DFT results

[transition-state theory on PBEsol] lone S ad-atom on Rh(110) (remark: the same calculation in r2SCAN+rVV10 missed its lab check on barriers): per-path rate constant for hopping in the direction with the second-lowest barrier at 25 °C = 0.16 s⁻¹, per-path rate constant for hopping in the direction with the second-lowest barrier at 100 °C = 65 s⁻¹, per-path rate constant for hopping in the direction with the second-lowest barrier at 250 °C = 61000 s⁻¹, per-path rate constant for hopping in the direction with the second-lowest barrier at 400 °C = 2.7e+06 s⁻¹
[transition-state theory on RPBE with r2SCAN+rVV10's prefactor] a single Pd adatom on bare NiSi(010), in the setting Pnma, whose b is the shortest axis (remark: the same calculation in r2SCAN+rVV10 missed its lab check on barriers; the thin slab distorts; the surface is metastable, as it has a lower form): per-path rate constant for hopping in the direction with the second-lowest barrier at 25 °C = 4.7e-13 s⁻¹, per-path rate constant for hopping in the direction with the second-lowest barrier at 100 °C = 5e-08 s⁻¹, per-path rate constant for hopping in the direction with the second-lowest barrier at 250 °C = 0.026 s⁻¹, per-path rate constant for hopping in the direction with the second-lowest barrier at 400 °C = 39 s⁻¹
[transition-state theory on PBEsol with r2SCAN+rVV10's prefactor] lone In ad-atom on Mo(211) (remark: the same calculation in r2SCAN+rVV10 missed its lab check on barriers): per-path rate constant for hopping in the direction with the second-lowest barrier at 25 °C = 1.6e-10 s⁻¹, per-path rate constant for hopping in the direction with the second-lowest barrier at 100 °C = 5.3e-06 s⁻¹, per-path rate constant for hopping in the direction with the second-lowest barrier at 250 °C = 0.75 s⁻¹, per-path rate constant for hopping in the direction with the second-lowest barrier at 400 °C = 540 s⁻¹